A surface Si atom (bonded to H and 2 Si, and to O of the adsorbate; level with the adsorbate-free surface's top heavy atom) beside reacted MoO2Cl2 (split into Cl2HMoO (with H from the slab, on Si) and O (on Si)) on Si(100)-(2×1):H with H–Si–Si–H dimers (areal coverage of 0.85 per square nanometer) was studied in HSE06 ΔSCF on r2SCAN+rVV10 geometries (remark: its lab check passed, but had no case like this; other products may be lower), where its core-level Si 2p3/2 binding energy (from the vacuum level of the adsorbate-free surface, calibrated to one measured line) equals 104.97 eV and its core-level Si 2p3/2 binding-energy shift (relative to the substrate's own line) equals 1.06 eV.